Crystal  Case  Method  Enthalpy relative to the P63mc phase (form 1) [meV per atom]
6H-SiC  at 12 GPa, started as P63mc (form 2)  non-SCC DFTB (tight binding)  -2.90